First-principles data

| Crystal | Symmetry | Theory | Result | experiment |
|---|---|---|---|---|
| sodium tin bromide (NaSnBr3) | R3c | r²SCAN | ion-clamped dielectric constant 4.13 | - |
| Ca2O5W | Pna2_1 | r²SCAN | ion-clamped dielectric constant 4.09; min. optical phonon freq. (Γ point) 52 cm-1; frequency of the highest optical mode at the Γ point (LO–TO splitting included) 880 cm-1; average frequency ω_avg of the polar lattice vibrations 135 cm-1 | - |
| vanadium dioxyfluoride (VO2F) | P2_1 | r²SCAN | ion-clamped dielectric constant 4.60 | - |
| Be2F5Na | C2 | r²SCAN | ion-clamped dielectric constant 1.75 | - |
| K2ZnSnSe4 | I-42m | r²SCAN | ion-clamped dielectric constant 5.27; min. optical phonon freq. (Γ point) 75 cm-1; frequency of the highest optical mode at the Γ point (LO–TO splitting included) 261 cm-1 | - |
| silver copper sulfide (AgCuS) | Cmcm | HSE06 | ion-clamped dielectric constant 7.14; min. optical phonon freq. (Γ point) 35 cm-1; frequency of the highest optical mode at the Γ point (LO–TO splitting included) 329 cm-1 | - |
| Li6ZnO4 | P42/nmc | r²SCAN | ion-clamped dielectric constant 2.97 | - |
| rh-indium oxide | - | r²SCAN | ion-clamped dielectric constant 4.47; min. optical phonon freq. (Γ point) 128 cm-1; frequency of the highest optical mode at the Γ point (LO–TO splitting included) 611 cm-1 | In2O3 (Ia-3): electronic permittivity 3.95 |
| bismuth niobate (BiNbO4) | Pnna | HSE06 | ion-clamped dielectric constant 5.07; min. optical phonon freq. (Γ point) 32 cm-1; frequency of the highest optical mode at the Γ point (LO–TO splitting included) 907 cm-1 | - |
| sodium trichloride (NaCl3) | R-3m | r²SCAN | ion-clamped dielectric constant 3.09; min. optical phonon freq. (Γ point) 94 cm-1; frequency of the highest optical mode at the Γ point (LO–TO splitting included) 353 cm-1 | - |
| sodium hexafluoroarsenate (NaAsF6) | R3 | r²SCAN | ion-clamped dielectric constant 1.75; min. optical phonon freq. (Γ point) 79 cm-1; frequency of the highest optical mode at the Γ point (LO–TO splitting included) 732 cm-1 | - |
| AuNaSe | Cmme | r²SCAN | ion-clamped dielectric constant 5.35 | - |
| NNa3O3 | Amm2 | r²SCAN | ion-clamped dielectric constant 3.10; min. optical phonon freq. (Γ point) -78 cm-1; frequency of the highest optical mode at the Γ point (LO–TO splitting included) 1357 cm-1 | - |
| SrLuCuTe3 | Cmcm | r²SCAN | ion-clamped dielectric constant 8.12; min. optical phonon freq. (Γ point) 34 cm-1; frequency of the highest optical mode at the Γ point (LO–TO splitting included) 165 cm-1 | - |
| BLiTe2 | I-42d | r²SCAN | ion-clamped dielectric constant 7.24 | - |
| AlSe3Y | C2/m | r²SCAN | ion-clamped dielectric constant 5.94; minimum optical vibrational frequency 34 cm-1; frequency of the highest optical mode at the Γ point (LO–TO splitting included) 415 cm-1; total width of the hyperbolic bands 187 cm-1; lowest polar phonon frequency 34 cm-1 | - |